Crystal & Case & Method & Remark & Result \\
\hline
amorphous InGaZnO4 & Zn atom (bonded to 5 O at 1.94 to 2.29 Å), defect-free, quenched sample 5 & r2SCAN with semicore states & such values missed their lab check; a learned potential made the glass & ⁶⁷Zn quadrupole coupling constant (C_Q) 22.9 MHz \\
Ga-Zn-O in the amorphous phase (Ga:Zn at. ratio 1:2) & Zn atom (bonded to 4 O at 1.87 to 2.09 Å), pristine, quenched model 1 & HSE06 on r2SCAN geometries & such values missed their lab check; a learned potential made the glass & ⁶⁷Zn quadrupole coupling constant (C_Q) -26.1 MHz \\
amorphous Ga-Zn oxide (Ga:Zn = 5:1) & Zn atom (bonded to 5 O at 1.95 to 2.18 Å), defect-free, quenched sample 1 & r2SCAN with semicore states & such values missed their lab check; a learned potential made the glass & ⁶⁷Zn quadrupole coupling constant (C_Q) 21.5 MHz \\
In-Zn-O in the amorphous phase (In:Zn at. ratio 1:2) & Zn atom (bonded to 5 O at 1.99 to 2.20 Å), pristine, quenched model 1 & LAK on r2SCAN geometries & such values missed their lab check; a learned potential made the glass & ⁶⁷Zn quadrupole coupling constant (C_Q) 8.2 MHz \\
amorphous indium gallium zinc oxide with an atomic ratio of In:Ga:Zn = 5:1:6 & Zn atom (bonded to 3 O; to 4 O without the defect; 3.22 Å from the defect) at an O vacancy (charge 0; the missing O was bonded to 1 In, 1 Ga and 1 Zn; nearest metals Zn at 1.5 Å, Ga at 1.7 Å, In at 2.7 Å, Zn at 3.2 Å and Zn at 3.4 Å) & r2SCAN & such values missed their lab check; a learned potential made the glass; it may ionize in a larger cell & ⁶⁷Zn quadrupole coupling constant (C_Q) 50.0 MHz; electric field gradient asymmetry parameter 0.56 \\
amorphous In-Ga-Zn oxide (In:Ga:Zn = 1:3:2) & Zn atom (bonded to 5 O at 2.00 to 2.31 Å), defect-free, quenched sample 1 & HSE06 on r2SCAN geometries & such values missed their lab check; a learned potential made the glass; the sign means little, as η is near 1 & ⁶⁷Zn quadrupole coupling constant (C_Q) -19.6 MHz \\
amorphous indium gallium zinc oxide with an atomic ratio of In:Ga:Zn = 2:1:2 & Zn atom (bonded to 5 O; 3.52 Å from the defect) at interstitial H (charge +1; as a hydroxyl; nearest metals Zn at 2.4 Å, In at 2.5 Å, Ga at 2.5 Å, Ga at 2.5 Å and Zn at 2.6 Å) & HSE06 on r2SCAN geometries & such values missed their lab check; a learned potential made the glass & ⁶⁷Zn quadrupole coupling constant (C_Q) -19.5 MHz \\
amorphous indium gallium zinc oxide with an atomic ratio of In:Ga:Zn = 3:1:1 & Zn atom (bonded to 4 O; 2.66 Å from the defect) at an O vacancy (charge +2; the missing O was bonded to 1 In and 2 Ga; nearest metals Ga at 2.0 Å, In at 2.1 Å, Ga at 2.3 Å, Zn at 2.7 Å and In at 3.4 Å) & LAK on r2SCAN geometries & such values missed their lab check; a learned potential made the glass & ⁶⁷Zn quadrupole coupling constant (C_Q) -15.2 MHz \\
In-Zn-O in the amorphous phase (In:Zn at. ratio 1:3) & Zn atom (neighbours O at 1.95, 1.97 and 2.03 Å; H at 1.64 Å; nearest metal Zn at 2.82 Å; 1.64 Å from the defect) at an O vacancy holding one H (charge -1; as H on metal; the missing O was bonded to 2 In and 2 Zn; nearest metals Zn at 1.8 Å, In at 2.0 Å, In at 2.3 Å, Zn at 2.4 Å and Zn at 3.3 Å) & LAK on r2SCAN geometries & such values missed their lab check; a learned potential made the glass; it may ionize in a larger cell; metals trap two of the electrons, and in HSE06 such forms are almost never as stable as charge +1 & ⁶⁷Zn quadrupole coupling constant (C_Q) 18.5 MHz; electric field gradient asymmetry parameter 0.61 \\
amorphous In-Ga-Zn oxide (In:Ga:Zn = 1:1:2) & Zn atom (bonded to 3 O; to 4 O without the defect; 1.74 Å from the defect) at an O vacancy (charge 0; the missing O was bonded to 1 In, 1 Ga and 2 Zn; nearest metals Ga at 1.7 Å, Zn at 1.7 Å, In at 1.8 Å, Zn at 2.3 Å and In at 3.4 Å) & HSE06 on r2SCAN geometries & such values missed their lab check; a learned potential made the glass & ⁶⁷Zn quadrupole coupling constant (C_Q) -19.3 MHz \\
amorphous indium gallium zinc oxide with an atomic ratio of In:Ga:Zn = 1:1:4 & Zn atom (bonded to 4 O; 3.83 Å from the defect) at an O vacancy (charge 0; the missing O was bonded to 1 Ga and 3 Zn; nearest metals Zn at 1.5 Å, Ga at 1.6 Å, Zn at 2.2 Å, Zn at 2.6 Å and Zn at 2.8 Å) & LAK on r2SCAN geometries & such values missed their lab check; a learned potential made the glass; includes a lasting rearrangement of the glass & ⁶⁷Zn quadrupole coupling constant (C_Q) 18.0 MHz \\
amorphous In-Ga-Zn oxide (In:Ga:Zn = 5:1:3) & Zn atom (bonded to 3 O; 3.06 Å from the defect) at an O vacancy holding two H (charge 0; as two H on metals; the missing O was bonded to 2 In and 1 Zn; nearest metals In at 2.1 Å, In at 2.1 Å, Zn at 2.2 Å, In at 3.2 Å and Zn at 3.2 Å) & LAK on r2SCAN geometries & such values missed their lab check; a learned potential made the glass & ⁶⁷Zn quadrupole coupling constant (C_Q) 58.3 MHz \\
amorphous In-Ga-Zn oxide (In:Ga:Zn = 1:3:6) & Zn atom (bonded to 5 O; 3.47 Å from the defect) at interstitial H (charge -1; as H on metal; nearest metals Zn at 1.7 Å, Zn at 1.7 Å, Ga at 2.6 Å, Zn at 2.7 Å and Ga at 3.0 Å) & r2SCAN & such values missed their lab check; a learned potential made the glass; usually not the lowest form at this charge & ⁶⁷Zn quadrupole coupling constant (C_Q) -19.5 MHz; electric field gradient asymmetry parameter 0.89 \\
Ga-Zn-O in the amorphous phase (Ga:Zn at. ratio 1:5) & Zn atom (bonded to 4 O; 3.64 Å from the defect) at an O vacancy holding two H (charge 0; as two H on metals; the missing O was bonded to 2 Ga and 1 Zn; nearest metals Ga at 1.7 Å, Zn at 1.9 Å, Ga at 2.9 Å, Zn at 3.4 Å and Zn at 3.6 Å) & r2SCAN & such values missed their lab check; a learned potential made the glass; includes a lasting rearrangement of the glass & ⁶⁷Zn quadrupole coupling constant (C_Q) -18.1 MHz; electric field gradient asymmetry parameter 0.30 \\
amorphous indium gallium zinc oxide with an atomic ratio of In:Ga:Zn = 4:2:3 & Zn atom (bonded to 4 O; to 5 O without the defect; 3.52 Å from the defect) at interstitial H (charge +1; as a hydroxyl; nearest metals In at 2.6 Å, In at 2.7 Å, Zn at 2.9 Å, In at 3.2 Å and In at 3.3 Å) & HSE06 on r2SCAN geometries & such values missed their lab check; a learned potential made the glass & ⁶⁷Zn quadrupole coupling constant (C_Q) -29.2 MHz \\
amorphous Ga-Zn oxide (Ga:Zn = 1:1) & Zn atom (bonded to 4 O; 2.12 Å from the defect) at an O vacancy (charge +2; the missing O was bonded to 1 Ga and 2 Zn; nearest metals Ga at 1.8 Å, Zn at 2.1 Å, Zn at 2.2 Å, Ga at 3.2 Å and Zn at 3.5 Å) & r2SCAN & such values missed their lab check; a learned potential made the glass; the sign means little, as η is near 1 & ⁶⁷Zn quadrupole coupling constant (C_Q) -19.2 MHz; electric field gradient asymmetry parameter 0.95 \\
amorphous In-Zn oxide (In:Zn = 1:1) & Zn atom (bonded to 4 O at 1.87 to 2.17 Å), defect-free, quenched sample 4 & LAK on r2SCAN geometries & such values missed their lab check; a learned potential made the glass; the sign means little, as η is near 1 & ⁶⁷Zn quadrupole coupling constant (C_Q) 23.7 MHz \\